Simulation summary

The band of the antisymmetric Ge-H stretch of GeH3 bonded to Si (4 modes per cell) at the reacting site after the step Ge2H6(g) → GeH3* + GeH3* (at an adatom and the nearest rest atom (bare Si and bare Si)) on clean, adatom-reconstructed silicon(111)-2×2 surface (1.5 nm² surface cell) was studied in r2SCAN+rVV10 (remark: not checked against measurements; the product may have lower forms), where its infrared intensity per cell for polarization perpendicular to the surface equals 0.7 km/mol.
The band of the Si-O stretch of OH bonded to Si (mixed with the motion of the slab's own bonds; one mode per cell) at the reacting site before the step O-HfBr3* + H2S → O-HfBr2(SH)* + HBr (earlier: HfBr4 binds at O-H and loses Br as HBr) on (101)-oriented alpha-cristobalite SiO₂ with 4.9 Q3 Si-OH surface sites per nm² (1.6 nm² surface cell) was studied in GGA-PBEsol (remark: not checked against measurements; rough, from few k-points), where its sum of the two in-plane components of the infrared intensity per cell equals 50 km/mol.
The band of the antisymmetric N-H stretch of weakly hydrogen-bonded NH2 bonded to Si (the higher in wavenumber of 2 such; one mode per cell) at the reacting site after the step N-H* + HfI4 → N-HfI3* + HI on β-Si3N4(0001) with 6.0 NH2 and 6.0 NH per nm² (1.5 nm² cell) was studied in GGA-PBEsol (remark: not checked against measurements; the product may have lower forms; rough, from few k-points), where its sum of the two in-plane components of the infrared intensity per cell equals 290 km/mol.
The band of the Hf-O stretch of O bonded to Hf and Mo (the lower in wavenumber of 2 such; one mode per cell) at the reacting site after the step O-H* + MoO2Cl2 → O-MoO2Cl* + HCl on amorphous HfO₂ surface with 6.7 OH groups per nm² (1.2 nm² surface cell) was studied in rev-vdW-DF2 (remark: not checked against measurements; one small patch, and a learned potential made the glass; the product may have lower forms), where its infrared intensity per cell for polarization perpendicular to the surface equals 42 km/mol.
Within r2SCAN+rVV10, the band of the Ru-C stretch of CH bonded to two C and Ru (mixed with the skeletal bend at CH bonded to two C and Ru; the higher in wavenumber of 2 such; one mode per cell) at the reacting site after the step RuCp2 → Ru(C5H5)* + C5H5* on clean (0001) surface of ruthenium (1.0 nm² surface cell) (remark: not checked against measurements; the product may have lower forms) is found to have an infrared intensity per cell for polarization perpendicular to the surface of 0.0 km/mol.
Within rev-vdW-DF2, the band of the bend of CH bonded to two C and N (mixed with the rock of CH3 bonded to C; C-C stretch of CH3 bonded to C; the lower in wavenumber of 2 such; 2 modes per cell) at the reacting site after the step SiH3(NiPr2) → SiH3* + NiPr2* on bare Mo(110) (1.1 nm² cell) (remark: not checked against measurements; the product may have lower forms) is found to have an infrared intensity per cell for polarization perpendicular to the surface of 0.0 km/mol.
Within r2SCAN+rVV10, the band of the S-H stretch of weakly hydrogen-bonded SH bonded to three Zn (one mode per cell) at the reacting site after the step S-H* + HfCl4 → S-HfCl3* + HCl on zinc-blende ZnS(110), with one H2S for each top Zn, a third of them split into SH and H (1.2 nm² cell) (remark: not checked against measurements; the product may have lower forms) is found to have an infrared intensity per cell for polarization perpendicular to the surface of 24 km/mol.
The band of the Al-O stretch of OH bonded to Al and Hf (one mode per cell) at the reacting site after the step O-H* + HfCl4 → O-HfCl3* + HCl on amorphous Al₂O₃ surface with 7.2 OH groups per nm² (1.1 nm² surface cell) was studied in rev-vdW-DF2 (remark: not checked against measurements; one small patch, and a learned potential made the glass; other bonds also changed, which the equation doesn't show; the product may have lower forms), where its infrared intensity per cell for polarization perpendicular to the surface equals 11 km/mol.